Calculated properties

Q: What does HSE06 give for technetium at the gallium position in wurtzite gallium(III) nitride in P6₃mc (charge +1, spin 1/2, about Cs symmetry, nucleus: Ga with 4 N at 1.92 to 2.01 Å, 3.12 Å from the atom with the most spin) (remark: the isotropic part lacks core polarization)?
A: The principal value of A(⁶⁹Ga) closest to zero is 76.1 MHz, the middle principal value of A(⁶⁹Ga) by magnitude is 76.5 MHz and the ⁶⁹Ga principal hyperfine coupling constant (largest in magnitude) is 95.4 MHz.

Q: What does rev-vdW-DF2 give for hydrogen loss from adsorbed SiH₂I₂ (SiH₂I₂* → SiHI₂* + H*) on the Mo/Si-terminated (110) slab of tetragonal MoSi₂ (remark: it probably has a faster way to split)?
A: The transition-state Si–H bond length for the bond being broken is 3.36 angstrom, the magnitude of the TS imaginary frequency with the slab atoms held fixed is 499 cm⁻¹, the q_ads(TS), net Bader charge is -1.02 e and the change in forward activation energy on including zero-point energy is -0.02 eV.

Task: estimate the ωB97M-V with measured sublimation enthalpies and rev-vdW-DF2's formation energy of the solid result for the net deposition reaction 5 Ti(N(CH₃)₂)4(gas) + 12 SiHCl₃(gas) = Ti₅Si₃(solid) + 9 SiCl₄(gas) + 20 CH₃NCH₂(gas) + 16 H₂(gas) (remark: this method missed its lab check).
Answer: reaction enthalpy at 298 K 20.46 eV

Task: estimate the LAK on r²SCAN geometries result for an O atom (bonded to 2 In and 2 Zn at 1.92 to 2.28 Å) in amorphous In-Ga-Zn oxide (In:Ga:Zn = 2:1:3) (defect-free, quenched sample 5) (remark: such values missed their lab check; a learned potential made the glass).
Answer: C_Q(¹⁷O) 1.96 MHz

Q: What does HSE06-D3(BJ)//r²SCAN+rVV10 with a ωB97M-V cluster correction give for the etch step (*Si)2(*SiBr)SiBr + H2O(g) → (*Si)2SiBr(OH) + *SiHBr (H2O breaking the Si-Si dimer bond) on Si(100)-(2×1):Br with one Br per dimer atom (simulation cell of 1.18 nm²) (remark: not checked against measurements)?
A: The adsorption energy E_ads before reaction (negative = exothermic) is -0.26 eV.

Task: estimate the DD-r²SCAN result for the aluminum-vacancy pair (Al_Hf–V_O) in m-hafnium dioxide (O site in a shell of 4 Hf, mean radius 2.20 Å, charge states -1 and -2 with net moments of 0 μB and 1 μB respectively) (remark: the pair isn't bound at some charges; from an extrapolated curve; such barriers missed their lab check, and real ones can be far lower).
Answer: ΔE_b for electron capture, q = -1 (classical, from potential energy curves along the configuration coordinate) 0.03 eV and activation barrier for capture of an electron at charge -1, Marcus model 0.04 eV

Task: estimate the ωB97M-V/SMD//B3LYP-D4 with no outer waters result for the aqueous conversion of [Fe(C3H2O4)(OH)(H2O)2]⁻ (trigonal bipyramidal, quintet, ligand bound by 2 carboxyl O) to [Fe(C3H2O4)(OH)(H2O)3]⁻ (trigonal bipyramidal, quintet, ligand bound by 1 carboxyl O) (balanced by liquid water; ligand, in any protonation state: malonate) (remark: not checked against measurements).
Answer: standard free energy change ΔG° at 25 °C 29.7 kJ/mol

Task: estimate the rev-vdW-DF2 result for IrCp(CO)2 adsorbed on Ir(100) (remark: an adsorbate's ring lies on the surface, and has nearly left its metal).
Answer: shortest Ir_ads–Ir_surf distance 2.62 angstrom, minimum bond length from adsorbed-species carbon to surface iridium 1.98 angstrom, longest iridium-carbon bond length in the adsorbate 2.07 angstrom, r_max(C–C), adsorbate-internal bonds 1.50 angstrom and longest carbon-oxygen bond length in the adsorbate 1.18 angstrom

Q: What does r2SCAN give for the beryllium-vacancy pair (Be_Al–V_As) in cubic aluminium arsenide (charge +2, C3v symmetry, atom: the defect's Be, with 3 As as neighbours)?
A: The on-site IFC along the stiffest principal axis (rest of the lattice fixed) is 9.55 eV/Å², the middle eigenvalue of the on-site force-constant matrix with all other atoms held fixed is 9.54 eV/Å² and the on-site IFC (softest axis, other atoms fixed) is 3.11 eV/Å².

Task: estimate the CCSD(T)//ωB97X-D3(BJ) result for the protonolysis reaction WOF₂I₂(g) + HI(g) → WOFI₃(g) + HF(g) (remark: the same calculation in ωB97M-V missed its lab check on activation energies; its basis overbinds saddles with such heavy atoms, so the barrier is probably too low).
Answer: activation enthalpy ΔH‡ at 298 K for the singlet pathway from isolated reactants 56.2 kJ/mol

Q: What does rev-vdW-DF2 give for the band of the Si-O stretch of OH bonded to Hf and Si (mixed with the bend of OH bonded to Si; motion of the slab's own bonds; 2 modes per cell) at the reacting site after the step O-HfCl3* + H2 → O-HfHCl2* + HCl (earlier: HfCl4 binds at O-H and loses Cl as HCl) on alpha-cristobalite SiO₂ (101) surface carrying 4.9 × 10¹⁴ single silanols/cm² (in-plane cell area of 1.6 nm²) (remark: the product may have lower forms)?
A: The ⟨d⟩ of the stretching bonds is 1.688 angstrom.

Task: estimate the PBEsol result for Cl on Se's site next to P on Se's site in 2H-WSe2 in P63/mmc (2H polytype, at the measured lattice, charge 0, C3v symmetry).
Answer: mean P–W distance (defect P to 3 W neighbours) 2.439 angstrom and mean Cl–W distance (defect Cl to 3 W neighbours) 2.446 angstrom